First-principles data

non-crystalline TiO2, one H2O molecule, at one cell's lowest site, centred 2.32 Å from the nearest atom of the undisturbed glass, closest contact H to O 1.95 Å by rev-vdW-DF2 on r²SCAN+rVV10 geometries (remark: not checked against measurements; a learned potential made the glass; for the intact gas, which may also react with the glass) -> energy of solution from the gas phase (negative if energetically favourable) -0.81 eV
gas-phase ion-pair formation e⁻ + Si(CH2SiMe3)F3 → SiF3⁻ + CH2SiMe3⁺ (rearranged) + e⁻ by B2GP-PLYP-D3(BJ)//ωB97X-D3(BJ) (remark: not checked against measurements) -> minimum energy thermochemically required for the reaction at 0 K 8.51 eV
α-cristobalite SiO2(101) with 4.9 single Si-OH groups per nm², reaction O-Hf(NEtMe)3* + HCOOH → O-Hf(NEtMe)2(O2CH)* + HNEtMe (co-reactant's ligand exchange; following O-H* + Hf(NEtMe)4 → O-Hf(NEtMe)3* + HNEtMe; the grafted Hf is bonded to one O and one OH of the surface), 1.63 nm² cell by transition-state theory on ωB97M-V//r²SCAN+rVV10 (remark: r2SCAN+rVV10 missed its lab check on barriers; a higher saddle may lie on the way; a lower path may exist; the saddle may be that of another motion) -> log₁₀ of the rate of crossing the barrier from the gas, per free site, in s⁻¹, at p = 1 Torr and T = 100 °C 2.0, log₁₀ of the rate of crossing the barrier from the gas, per free site, in s⁻¹, at p = 1 Torr and T = 200 °C 1.7, log₁₀ of the rate of crossing the barrier from the gas, per free site, in s⁻¹, at p = 1 Torr and T = 300 °C 1.5, log₁₀ of the rate of crossing the barrier from the gas, per free site, in s⁻¹, at p = 1 Torr and T = 400 °C 1.3, log₁₀ of the first-order rate constant for reaction from the adsorbed state, in s⁻¹, at 100 °C 5.0, log₁₀ of the first-order rate constant for reaction from the adsorbed state, in s⁻¹, at 200 °C 6.5
bare RuAl(110), Cl atom (in Cl2MoO2; bonded to Mo) of reacted MoO2Cl2 (split into Cl2MoO (on Al and Ru) and O (on Al and Ru)), coverage 1.00 per nm² by PBEsol ΔSCF on r²SCAN+rVV10 geometries (remark: its lab check passed, but had no case like this; other products may be lower) -> binding energy of the Cl 2p3/2 photoemission line (zero at the Fermi level, calibrated using one measured line) 198.24 eV
O-precovered Ru(0001) (0.25 ML, hcp sites, 2×2), Cl atom (bonded to 3 Ru of the surface) of reacted WOCl4 (split into Cl3OW (on O and Ru) and Cl (on Ru)), coverage 0.99 per nm² by r²SCAN on r²SCAN+rVV10 geometries (remark: other products may be lower) -> Bader charge on Cl in the ground state -0.40 e, Q_Bader of Cl (final state, incl. core-hole charge) 0.01 e, number of electrons gained by the adsorbate on core-hole formation from Bader analysis, which overestimates the charge transfer 0.66
Li–V pair (neutral atoms, isolated), lowest electronic state found, relative to the separate atoms by scalar-relativistic LDA (remark: not checked against measurements) -> potential energy of interaction with the atoms 2.2 Å apart -1.192 eV
InGaZnO4 (space group P2/m), Ag on Ga's site, Ga and Zn ordered in rows, charge -1, spin 1/2, about Cs symmetry, nucleus: Zn with 5 O at 2.00 to 2.13 Å, 3.12 Å from the atom with the most spin, mean of 2 alike by r²SCAN on HSE06 geometries -> ⁶⁷Zn electric quadrupole coupling e²qQ/h -10.5 MHz, spin-up minus spin-down electron count in the atom's Voronoi cell -0.001 electrons
gas-phase reaction TaCl2(OiPr)3 → TaCl2(OiPr)2 + OiPr by r²SCAN-D4//PBE0-D3(BJ) (remark: not checked against measurements) -> bond dissociation enthalpy at 298 K 416.5 kJ/mol
dissociation of adsorbed SiHCl3 into adsorbed SiCl3 and H on Mo(321) by r²SCAN+rVV10//rev-vdW-DF2 (remark: the same calculation in rev-vdW-DF2 missed its lab check; the path may rise further; it probably has a faster way to split; only an estimate, as no saddle converged; further bonds break past the saddle) -> Ea from the adsorbed reactant 0.11 eV, apparent activation energy relative to the gas-phase reactant -0.88 eV
amorphous In-Zn oxide (In:Zn = 1:3), O atom (bonded to 1 In and 3 Zn; 3.15 Å from the defect) at an O vacancy holding two H (charge 0; as two H on metals; the missing O was bonded to 1 In and 3 Zn; nearest metals Zn at 2.1 Å, Zn at 2.1 Å, Zn at 2.3 Å, In at 2.3 Å and Zn at 3.2 Å) by LAK on r²SCAN geometries (remark: such values missed their lab check; a learned potential made the glass) -> electric quadrupole coupling constant C_Q of the O-17 nucleus 1.87 MHz
dimerized (100) surface of Si0.5Ge0.5 with (2×1) periodicity and one hydrogen atom adsorbed on each dimer atom, surface Ge atom (bonded to H and 2 Ge; 0.3 Å above the adsorbate-free surface's top heavy atom) beside intact adsorbed 1,3-dimethylimidazol-2-ylidene, coverage 0.82 per nm² by r²SCAN+rVV10 (remark: one random arrangement of the alloy; at best metastable, as a reacted form is lower; a bond of the surface opens) -> internuclear distance of the germanium-hydrogen bond 1.58 Å, length of the shortest germanium–germanium bond 2.46 Å, longest Ge–Ge bond length 2.48 Å
scission of the Si-N bond of Si(OH)3-NH2 (a Si3N4 model cluster) by OH⁻ in aqueous solution, 1 further explicit water, etchant at 1 mol/L, associative path by PBE0-D3(BJ)/SMD//B3LYP-D4 (remark: this method missed its lab check; the change with temperature is unreliable; with so few waters the separated reactants lie too high, so the etchant seems too reactive; ωB97M-V's Si-N barriers are far below those from measured etch rates) -> log10(k_Eyring/s⁻¹) per bond at 80 °C with 1 mol/L etchant 4.9
a-In–Ga–Zn–O with cation ratio In:Ga:Zn = 1:4:1, O atom (bonded to 1 In and 2 Ga; 3.12 Å from the defect) at interstitial H (charge -1; as H on metal; nearest metals In at 1.9 Å, In at 2.0 Å, Zn at 2.8 Å, In at 2.9 Å and Ga at 3.2 Å) by HSE06 on r²SCAN geometries (remark: such values missed their lab check; a learned potential made the glass; usually not the lowest form at this charge) -> electric quadrupole coupling constant C_Q of the O-17 nucleus 4.56 MHz
gas-phase release of a singly charged fluorine cation from SiF2BrI⁺ to form SiFBrI by ωB97M-V//ωB97X-D3(BJ) (remark: not checked against measurements) -> dissociation energy (T = 0 K) 13.85 eV
Al–CH3CH(CH2)CH3 bond scission in Al(CH3CH(CH2)CH3)2Cl* yielding Al(CH3CH(CH2)CH3)Cl* and CH3CH(CH2)CH3* on the Al/Ir-terminated IrAl(110) slab by harmonic transition-state theory on r²SCAN+rVV10//rev-vdW-DF2 (remark: the same calculation in rev-vdW-DF2 missed its lab check on barriers; an adsorbate has partly split) -> log10 of the rate constant of the forward reaction in s⁻¹ at 200 °C 6.2, log10 of the rate constant of the forward reaction in s⁻¹ at 300 °C 7.3, log10 of the rate constant of the forward reaction in s⁻¹ at 400 °C 8.2
amorphous Ga2O3 (a-Ga2O3), Ga atom (bonded to 4 O; 3.51 Å from the defect) at interstitial H (charge -1; as a hydroxyl; nearest metals Ga at 2.4 Å, Ga at 2.4 Å, Ga at 2.8 Å, Ga at 3.2 Å and Ga at 3.4 Å) by LAK on r²SCAN geometries (remark: such values missed their lab check; a learned potential made the glass; metals trap two of the electrons, and in HSE06 such forms are almost never as stable as charge +1; includes a lasting rearrangement of the glass; the sign means little, as η is near 1) -> ⁷¹Ga quadrupolar coupling constant C_Q -13.1 MHz
gaseous WF5(SMe)⁺, doublet, cation of: pentafluoro(methanethiolato)tungsten by ωB97X-D3(BJ) -> shortest center-to-ligand W-F distance 1.800 Å, longest center-to-ligand W–F distance 1.820 Å, W–S distance 2.581 Å, smallest fluorine–tungsten–fluorine angle 89 deg, largest F–W–F bond angle 165 deg, smallest angle between W–F and W–S bonds at the same W atom 82 deg
Langmuir–Hinshelwood step Rh(CH2CHCH2)3* + H* → Rh(CH2CHCH2)2* + CH3CHCH2* on the (111) surface of Rh precovered with 5.1 H per nm², 1.57 nm² cell by harmonic transition-state theory on r²SCAN+rVV10//rev-vdW-DF2 (remark: the same calculation in rev-vdW-DF2 missed its lab check on clean surfaces' barriers; a lower path, on which other bonds change too, may exist; only an estimate, as no saddle converged; the slab's lower magnetic state isn't used; may be too fast, as any rise to the separated fragments isn't counted) -> log10 of the forward rate coefficient in s⁻¹ per surface site at 200 °C, for unit coverages of the reactants 7.1, log10 of the forward rate coefficient in s⁻¹ per surface site at 300 °C, for unit coverages of the reactants 8.1, log10 of the forward rate coefficient in s⁻¹ per surface site at 400 °C, for unit coverages of the reactants 8.8
Ca-doped Sr3Ti2O7 (Ruddlesden-Popper phase, 1 Sr replaced per 2 formula units), stress-free, space group P1, the ideal Ruddlesden-Popper cell's axes a ≤ b, single domain at 0 K and fixed strain by r²SCAN+rVV10 with PBEsol's Born charges and ε∞ (remark: this method missed its lab check; the cell is polar, so this may be a frozen ferroelectric's response) -> avg. static dielectric constant κ 88.3, static k-value in the a direction 134, static permittivity in the b direction 100, static relative permittivity along the c axis 30.5
the Σ3 (111)[1-10] symmetric tilt grain boundary in fcc Ir, pulled along its normal at 0 K with the lateral lattice held, 12-site bicrystal 2.7 Å across at its narrowest with boundaries 13 Å apart, 450 eV cutoff by RPBE (remark: not checked against measurements; usually a few % past an instability) -> theoretical tensile strength (peak normal stress) 42.3 GPa
β-Si3N4(0001) (NH2: 6.0 nm⁻², NH: 6.0 nm⁻²), band of the antisymmetric N-H stretch of weakly hydrogen-bonded NH2 bonded to Si (3 modes per cell) at the reacting site before the step N-H* + Hf(OMe)4 → N-Hf(OMe)3* + MeOH, 1.5 nm² cell by rev-vdW-DF2 (remark: such values missed their lab check in r2SCAN+rVV10) -> mean harmonic wavenumber weighted by IR intensity 3491 cm⁻¹
GaAs, C-for-As substitution, charge -1, no free-carrier scattering by PBEsol (partly with r²SCAN force constants) + T-matrix and Boltzmann transport (remark: the same calculation in r2SCAN missed its lab check on dopants that give free carriers; the defect's scattering is probably a little low) -> threshold defect concentration (10% decrease in lattice thermal conductivity κ_lat, 300 K) 2.6e+19 cm^-3, threshold defect concentration (50% decrease in lattice thermal conductivity κ_lat, 300 K) 4.5e+20 cm^-3
bare W(110), one impact of a neutral 15 eV Ar atom, incident along the normal, on a line that passes 0.87 Å from W at the top and 0.84 Å from W 2.1 Å below the top, slab at 0 K, depths below the host's highest atom, negative above it by r²SCAN molecular dynamics (remark: one trajectory, not a mean) -> ΔE_pot at 1.3 fs -0.03 eV, ΔE_pot at 8.9 fs -0.01 eV, ΔE_pot at 16.6 fs 0.20 eV, ΔE_pot at 24.4 fs 1.21 eV, ΔE_pot at 32.9 fs 7.13 eV, ΔE_pot at 37 fs 10.88 eV
the gas-phase reaction V(NtBu)(NMe2)3 → V(NtBu)(NMe2)2 + NMe2 by ωB97M(2)//PBE0-D3(BJ) (remark: not checked against measurements; far from the other functionals) -> bond dissociation enthalpy at 298 K 322.4 kJ/mol
gas-phase ion-pair dissociation e⁻ + CCl3Br → CCl2Br⁺ + Cl⁻ + e⁻ by B2GP-PLYP-D3(BJ)//ωB97X-D3(BJ) (remark: not checked against measurements) -> minimum energy thermochemically required for the reaction at 0 K 7.22 eV
non-crystalline Zr2Al2O7, one He atom, at one cell's bottleneck, in a ring of 2 Al, 2 Zr and 4 O atoms, centred 1.59 Å from the nearest atom of the undisturbed glass, closest contact He to Al 1.74 Å by PBE0-D3(BJ) on r²SCAN+rVV10 geometries (remark: not checked against measurements; a learned potential made the glass; bonds of the glass change) -> overall permeation barrier along the optimal minimum-energy path (MEP) through the glass, referenced to the isolated gas species 1.99 eV, energy barrier for diffusion along the easiest path through the glass (highest point minus lowest-energy site) 1.51 eV
gas-phase dissociation B(CH2tBu)Cl2⁻ → B(CH2tBu)Cl + Cl⁻ by ωB97M-V//ωB97X-D3(BJ) (remark: not checked against measurements) -> dissociation energy (T = 0 K) 1.71 eV
a-In–Ga–Zn–O with cation ratio In:Ga:Zn = 1:1:4, O atom (bonded to 4 Zn; 3.05 Å from the defect) at an O vacancy holding one H (charge +1; as H on metal; the missing O was bonded to 1 Ga and 2 Zn; nearest metals Zn at 1.9 Å, Ga at 1.9 Å, Zn at 2.3 Å, Zn at 3.5 Å and In at 3.6 Å) by r2SCAN (remark: such values missed their lab check; a learned potential made the glass) -> electric quadrupole coupling constant C_Q of the O-17 nucleus 1.31 MHz, η (EFG) 0.89
orthorhombic Pca2₁ ZrO2, (011) film at -3% biaxial strain by PBEsol (remark: not checked against measurements) -> mean static dielectric constant at fixed strain 25.6, κ along the surface normal of the film (static, fixed strain) 27.2, ⟨ε∞⟩ 5.54, static dielectric tensor component ε11 at fixed strain, with 1 along the long axis a 20.8, static dielectric constant along b at fixed strain 27.5, clamped static relative permittivity along the polar axis c 28.3
second transition state in the aqueous cleavage of the Si-O bond of Si(OH)3-OSiH3 (a cluster model of SiO2) by HO2⁻ (keeping its O-O bond), 3 further explicit waters, etchant at 1 mol/L, associative path; at this point: Si-O breaks by ωB97M-V/SMD//B3LYP-D4 -> WBI of the Si–O bond to the leaving group 0.22, IAO partial charge of the central Si 1.88 e, IAO atomic charge on the departing O atom -1.05 e
Cl⁺ fragment ion production via e⁻ + MoCl4I → MoCl3I + Cl⁺ + 2e⁻ in the gas phase by B2GP-PLYP-D3(BJ)//ωB97X-D3(BJ) (remark: not checked against measurements) -> minimum energy thermochemically required for the reaction at 0 K 14.99 eV
gaseous ZnMe(OSiH3), name: methyl(siloxo)zinc by ωB97M-V//ωB97X-D3(BJ) -> Zn 4s contribution to the orbital occupied by the extra electron at the optimized anion geometry 44 %, C 2p contribution to the orbital occupied by the extra electron at the optimized anion geometry 12 %, O 2p contribution to the orbital occupied by the extra electron at the optimized anion geometry 5 %, C 2s contribution to the orbital occupied by the extra electron at the optimized anion geometry 5 %, proportion of the additional electron's orbital in the relaxed negative ion not described by the free atoms' occupied shells 29 %, RMS orbital radius of the additional electron in the relaxed negative ion 2.4 Å